Simulation summary

1. monoclinic zirconia, Ca–Ca complex (Ca_Zr–Ca_Zr): PBE0 (remark: the host may rearrange around Ca_Zr–Ca_Zr(-2)) (−2/−4) charge transition level above the VBM 2.37 eV